Computed values

Within DFT-r2SCAN, ZrMn6Si6 in P6/mmm is found to have an energy cost of the most favourable interchange of two atoms of different species of 2.23 eV.

Within DFT-r2SCAN, Ca2GaPbN in P21/m is found to have an energy cost of the most favourable interchange of two atoms of different species of 1.74 eV.

Within DFT-r2SCAN, Mn3FeP4 in Pm is found to have an energy cost of the most favourable interchange of two atoms of different species of 0.01 eV.

Within r²SCAN+rVV10, InSbS3 in Pnma is found to have an energy cost of the most favourable interchange of two atoms of different species of 1.07 eV.

GaAl2N3 in Cm was studied in DFT-r2SCAN, where its energy cost of the most favourable interchange of two atoms of different species equals -0.05 eV.

Within DFT-r2SCAN, BiCu3Se4 in I-42m is found to have an energy cost of the most favourable interchange of two atoms of different species of 0.74 eV.

Within r²SCAN+rVV10, Ho5BiTe5 in C2/m is found to have an energy cost of the most favourable interchange of two atoms of different species of 0.31 eV.

Within DFT-HSE06, LiPa3O8 in C2 (elements: metals) is found to have an energy cost of the most favourable interchange of two atoms of different species of 0.64 eV.